{"formula": "InGaZnO₄ in the amorphous phase", "case": "O atom (bonded to 2 In and 2 Ga; 3.59 Å from the defect) at interstitial H (charge -1; as a hydroxyl; nearest metals Ga at 2.5 Å, In at 2.6 Å, Zn at 2.8 Å, Zn at 2.9 Å and In at 3.1 Å)", "xc": "r²SCAN", "remark": "not checked against measurements; a learned potential made the glass; it may ionize in a larger cell; metals trap two of the electrons, and in HSE06 such forms are almost never as stable as charge +1; without the cell's charged background, about 0.2 eV higher per unit of positive charge; with the core hole its sign may differ", "initial-state O 1s binding-energy shift (relative to its element's mean in the defect-free film) [eV]": 0.15, "initial-state O 1s binding-energy shift (relative to the same atom without the defect) [eV]": 0.00}